LAK gives triclinic ordered In0.25Ga0.25Al0.5Sb in P1 (Cm atomic arrangement with 54% mixed pairs) (remark: doubtful: it includes the strain energy of another functional's geometry) an E − E(Cm order, 46% unlike pairs) of 0.135 meV atom⁻¹.
Stillinger-Weber (force field) predicts that Hg4S2SeTe in P1 (P1 order with 50% unlike pairs) has an E − E(Cm order, 46% unlike pairs) of -3.113 meV atom⁻¹.
DFT-PBE predicts that triclinic In<sub>2</sub>GaAlP<sub>4</sub> in P1 (Cm ordered phase, 54% dissimilar pairs) (remark: doubtful: it includes the strain energy of another functional's geometry) has an E − E(Cm order, 46% unlike pairs) of -9.932 meV atom⁻¹.